Simulation summary

FrHCl6 (C2/m); r2SCAN+rVV10; mean net atomic charge of Fr from Bader analysis: 0.90 e; mean net atomic charge of H from Bader analysis: 0.40 e; mean net atomic charge of Cl from Bader analysis: -0.22 e
orthorhombic SrPdGa2Ge (Cmcm, No. 63); r2SCAN; principal component of the electric field gradient at the germanium site: -0.98 ×10²¹ V/m²; η of the EFG at Ge: 1; Ge quadrupolar coupling constant CQ (absolute value): 4.66 MHz; position of the highest-frequency peak in the germanium NQR spectrum: 0.709 MHz
K2SrPbCl6 (P21/c); r2SCAN+rVV10; cell volume per atom: 30.7 Å3/atom
cubic Sc2CoGa (Fm-3m, No. 225); r2SCAN; mean Bader atomic volume of scandium: 11.5 Å3; mean Bader atomic volume of cobalt: 21.9 Å3; mean Bader atomic volume of gallium: 24.8 Å3
orthorhombic La3AuN (Pnma, No. 62); r2SCAN+rVV10; principal component of the electric field gradient at the nitrogen site: -0.56 ×10²¹ V/m²; η of the EFG at N: 0.32; N quadrupolar coupling constant CQ (absolute value): 0.279 MHz; position of the highest-frequency peak in the nitrogen NQR spectrum: 0.231 MHz
tetragonal Ca2MgNi4As3 (P-4m2, No. 115); r2SCAN (remark: metallic, and in good metals electrons carry most of the heat); B/G: 2.39; longitudinal acoustic velocity: 5.26 km s⁻¹; transverse acoustic velocity: 2.73 km s⁻¹; vm: 3.05 km s⁻¹; Debye temperature (ΘD): 358 K; κph,min: 0.93 W m⁻¹ K⁻¹
monoclinic Y4RuBi (C2/c, No. 15); r2SCAN; Bi 6p electron count per atom (filled states): 3.8; normalized first moment of the occupied Bi 6p projected density of states about EF: -2.95 eV
Sc4RhCu2In (R-3m); r2SCAN; real part ε1 of the complex permittivity for 633 nm light: -0.20; imaginary part of the dielectric constant at a wavelength of 633 nm: 12
C16H22N2O4S (P1); r2SCAN+rVV10 shifted to the HSE06 gap; calculated onset energy in excess of the band gap Eg: 0.00 eV; photon energy at which the direct absorption coefficient reaches 10 μm⁻¹: 2.53 eV; α_dir(589 nm): 0.00 per μm; maximum theoretical PV efficiency for a 0.5-micrometer-thick absorber (direct absorption only): 12.1 %
La3MgIn2 (P-3m1); r2SCAN; reflectivity (450 nm): 59 %; reflectivity (550 nm): 59 %; reflectivity (633 nm): 57 %; reflectivity (650 nm): 56 %
monoclinic GdNi2O4 (C2/c, No. 15); r2SCAN+U; Gd 5d electron count per atom (filled states): 1.2; centroid of the occupied Gd 5d PDOS (E_VBM = 0): -3.42 eV; Gd 4f electron count per atom (filled states): 7.1; centroid of the occupied Gd 4f PDOS (E_VBM = 0): -2.81 eV; Ni 3d electron count per atom (filled states): 8.1; centroid of the occupied Ni 3d PDOS (E_VBM = 0): -3.55 eV
tetragonal Cs4SeS (P4/mmm, No. 123); r2SCAN+rVV10 shifted to the HSE06 gap; long-wavelength limit of the optical refractive index n∞: 1.88; electronic contribution to the dielectric constant: 3.54; n(589 nm): 1.98; long-wavelength birefringence: 0.002; birefringence (λ = 589 nm): 0.002; Abbe number: 12
Ti5NbFe6 (Immm); r2SCAN; enthalpy of formation: -0.17 eV atom⁻¹
tetragonal FeRh2Pt (P4/mmm, No. 123); r2SCAN; real part ε1 of the complex permittivity for 633 nm light: -15; imaginary part of the dielectric constant at a wavelength of 633 nm: 44
tetragonal TiPdCu (I4mm, No. 107); r2SCAN; minimum titanium–copper bond distance d_min: 2.65 Å; minimum titanium–palladium bond distance d_min: 2.66 Å
monoclinic Ru2Zn6Ga (C2/m, No. 12); r2SCAN; resistivity–mean free path product along the worst axis: 44.0 ×10⁻¹⁶ Ω m²
K2Ac2PaTe6 (C2/m); r2SCAN+rVV10; m*_DOS (electrons): 5.6 mₑ; electron effective density of states (Nc) at 300 K: 3.3e+20 per cm³; separation between the lowest conduction band and the next one of the same spin: 0.00 eV; separation between Ec↑ and Ec↓: 0.19 eV; mh* (DOS): 15 mₑ; effective valence band density of states (300 K): 1.5e+21 per cm³
Cu2GeF8 (C2/m); r2SCAN+rVV10; formation energy relative to the convex hull: 84 meV atom⁻¹; E_coh per atom: 3.92 eV atom⁻¹; density: 4.56 g/cm^3
La4BiSb2P (P2/m); r2SCAN+rVV10; principal component of the electric field gradient at the bismuth site: -1.67 ×10²¹ V/m²; η of the EFG at Bi: 0.74; Bi quadrupolar coupling constant CQ (absolute value): 17.0 MHz; position of the highest-frequency peak in the bismuth NQR spectrum: 2.71 MHz; principal component of the electric field gradient at the phosphorus site: -0.28 ×10²¹ V/m²; η of the EFG at P: 0.60
orthorhombic SrY2Te4 (Cmcm, No. 63); r2SCAN+rVV10; band-gap shift per unit pressure: -78.2 meV/GPa; calculated band gap volume deformation potential: 3.53 eV; calculated slope of the minimum direct gap vs. ln(V/V0): 1.57 eV; B: 45.1 GPa
rhombohedral ScMgPd4In2 (R-3m, No. 166); r2SCAN; ε2^inter(0.5 eV): 106; ε2^inter(0.75 eV): 39; ε2^inter(1 eV): 22; ε2^inter(1.25 eV): 12; ε2^inter(1.5 eV): 9.3; ε2^inter(2 eV): 11
tetragonal La5Zn2Bi (I4/mcm, No. 140); r2SCAN; saturation magnetization: 0.028 T; spin polarisation at the Fermi level: -19 %
triclinic C16H22O14P4Pr2 (P-1, No. 2); r2SCAN+rVV10 (remark: 4f levels left out); calculated bandgap: 3.92 eV
triclinic Cu(C3H4O3N)2·2H2O (P-1, No. 2); HSE06; calculated bandgap: 4.16 eV